Calculated properties

When interstitially incorporated Cu in amorphous Sc2O3 (defect charge +2, E_F at mid-gap, mean over cells (lowest-energy site in each)) is calculated with HSE06 on r²SCAN geometries (remark: not checked against measurements; a learned potential made the glass), the insertion energy relative to an isolated Cu atom is -1.91 eV.
We ran RPBE on rescaled r²SCAN geometries on interstitial Cl in ZrN in Fm-3m, #225 (most stable site, Cl takes a site of N and pushes that atom out, Cl next to 4 N and 6 Zr, host N displaced off the lattice sites, Cl taken from Cl2 gas) (remark: not checked against measurements; the small cell strains the interstitial, raising its energy) and found that its heat of solution without zero-point correction is 6.63 eV and its heat of solution with the ZPE correction calculated in r2SCAN is 6.68 eV.
We ran r2SCAN meta-GGA on interstitially incorporated Cu in amorphous W50Si20N30 (geometry-optimized from the largest cavities, site average) (remark: not checked against measurements; a learned potential made the glass; the glass settled further at some sites) and found that its solution energy with respect to elemental bulk Cu is 0.69 eV.
When one Xe atom in FSG (SiOF) with 7 at.% F (modeled as Si36F8O68) (lowest-energy solute site in one amorphous cell, centred 3.17 Å from the nearest atom of the solute-free host, minimum solute–host separation r(Xe–O) = 3.35 Å) is calculated with r²SCAN on r²SCAN+rVV10 geometries (remark: not checked against measurements; the glass is a bond-switching model), the ΔE_sol (free gas → dissolved state, negative if exothermic) is 0.06 eV.